First-principles data

compound  theory  remark  0 K thermochemical limit for the reaction [eV]
gas-phase dissociative ionization e⁻ + WO(OMe) → W(OMe)⁺ + O + 2 e⁻  ωB97M-V//ωB97X-D3(BJ)  not checked against measurements  14.66